First-principles data

| formula | space group | system | method | remark | average DOS within approximately ±0.2 eV of the Fermi level [states/eV per atom] |
|---|---|---|---|---|---|
| Co2NiSi6 | I4/mmm | (100) facet, t_film = 7.5 Å | r2SCAN+rVV10 | doubtful: the cell's symmetry or starting geometry may have kept it from a lower structure | 0.508 |